Computed values

Be$_{2}$SnPbPAs$_{3}$ (P1); DFT-HSE06; Pb–neighbour distance averaged over the 4 closest atoms 2.664 Å
SnPbGe$_{2}$Si$_{8}$ (P1); DFT-HSE06; Pb–neighbour distance averaged over the 4 closest atoms 2.638 Å
Pb$_{3}$HgSTe$_{3}$ (Pm); DFT-HSE06; Pb–neighbour distance averaged over the 4 closest atoms 3.098 Å
K2SnPbF6 (Pm); DFT-r2SCAN; Pb–neighbour distance averaged over the 4 closest atoms 2.228 Å